monoclinic ordered ZnSnSb0.5As1.5 (No. 5) was studied in r²SCAN+rVV10, where its volumetric mass density equals 5.62 g/cm³, its energy relative to the most stable decomposition products equals 14 meV per atom and its crystal binding energy relative to isolated atoms equals 2.98 eV atom⁻¹.

Within PBEsol, HfTi4Bi4 (I4/m) is found to have a volumetric mass density of 9.77 g/cm³, an energy relative to the most stable decomposition products of 24 meV per atom and a density of states at the Fermi level of 1.25 per eV per atom.

Within r2SCAN, orthorhombic CoGe2 (cobalt germanide) (No. 64) is found to have a K_0 of 145 GPa.

Cu8Ga (I4/mmm) was studied in anisotropic Eliashberg theory in r²SCAN, where its T_c (anisotropic Eliashberg, r2SCAN) equals 0.0 K.

orthorhombic ordered Mg2.5Zn0.5N2 (No. 59) was studied in HSE06, where its V/N equals 12.1 Å3/atom.

When PdS2 (Pbca) is measured, the density is 4.75 g/cm³. orthorhombic PdS2 (No. 61) was studied in r²SCAN+rVV10, where its volumetric mass density equals 4.95 g/cm³, its energy relative to the most stable decomposition products equals -31 meV per atom and its crystal binding energy relative to isolated atoms equals 3.86 eV atom⁻¹.

Within r2SCAN, the (130) surface of Er2NiSn6 (Cmmm) (no spin) is found to have a surface energy γ of 0.85 J/m².

A (100) slab of cubic Zr3Zn3N (zirconium zinc nitride) (No. 227) was studied in r2SCAN, where its surface energy γ equals 1.96 J/m².

trigonal SrGe4O9 (No. 150) was studied in TASK, where its calculated difference between the minimum direct gap and the fundamental gap with the TASK functional equals 0.00 eV.

Within Eliashberg theory (on r²SCAN's linear response, with PBEsol's spin-orbit correction), trigonal Au-Zn-Al compound Au2ZnAl2 (No. 164) (spin-orbit: if heavy) is found to have a coherence length ξ of the defect-free superconductor from r2SCAN, with any correction for spin-orbit interaction of 643 nm, a relative spread of the superconducting gap over the Fermi surface (r2SCAN, with any SOC correction) of 55 % and a λ × mean-squared phonon energy of 150 meV².

kyawthuite (BiSbO4) was studied in HSE06, where its calculated electronic band gap equals 4.33 eV.

wurtzite BeO (carriers: electrons) was studied in a model fitted to full electron-phonon transport (PBEsol, on bands fitted to HSE06's), where its maximum n-type power factor (direction-averaged, from a model fitted to full matrix elements) equals 29 μW/(cm K²).

Within r²SCAN+rVV10, orthorhombic BaSI (No. 71) is found to have a volumetric mass density of 4.25 g/cm³, an energy relative to the most stable decomposition products of 45 meV per atom and a crystal binding energy relative to isolated atoms of 4.12 eV atom⁻¹.

monoclinic NiNb2O6 (nickel niobium oxide) (No. 15) was studied in r²SCAN+U (remark: the magnetic order is undecided), where its maximum local magnetic moment equals 1.71 Bohr magnetons, its J_s equals 0.18 T and its FM stabilisation energy against the most favourable competing order equals 0.0 meV per magnetic atom.

orthorhombic Tb5Ru2Te2 (terbium ruthenium telluride) (No. 64) was studied in HSE06 (remark: 4f levels left out), where its calculated electronic band gap equals 0.00 eV.

Within r2SCAN, orthorhombic InGa2N3 (indium gallium nitride) (No. 36) is found to have a magnetic moment of 0.00 μ_B/atom.

The (10-17) surface of ZrFe3 (R-3m) was studied in r2SCAN, where its surface energy γ equals 2.39 J/m².

Within r²SCAN+rVV10, tetragonal Ta5Se2 (tantalum selenide) (No. 139) is found to have a V/N of 18.8 Å3/atom.

orthorhombic Sr2Pd3As3 (strontium palladium arsenide) (No. 71) was studied in linear response in r²SCAN, where its electron-phonon coupling strength equals 0.44.

Within r²SCAN+U, Li4AlCr3O8 (P2/m) is found to have a volumetric mass density of 4.11 g/cm³ and an energy relative to the most stable decomposition products of 2 meV per atom.

Within AMSET (r²SCAN's bands fitted to HSE06's, with spin-orbit coupling), tetragonal CdSiP2 (No. 122) (temperature: 300, bands: hse06, carriers: holes, doping: 19) is found to have a relative contribution of polar optical phonons to hole scattering in the pure crystal at 300 K of 93 %, a 1/τ_POP (holes, pure crystal, 300 K) of 15.8 per ps and a thermoelectric power from AMSET for 10¹⁹ holes/cm³ at 300 K of 207 uV/K.

Within the bands' velocities (r²SCAN, with PBEsol's spin-orbit correction), PtSbTe (P3m1) (spin-orbit: if heavy) is found to have a Drude plasma frequency from r2SCAN, SOC-corrected where applicable of 5.49 eV.

Within r2SCAN, GdIrIn (P-62m) is found to have a G of 38 GPa and a Young's modulus E of 102 GPa.

tetragonal Cs2V5O13 (cesium vanadium oxide) (No. 107) was studied in HSE06, where its calculated smallest valence-to-conduction band separation at the same k-point equals 2.48 eV.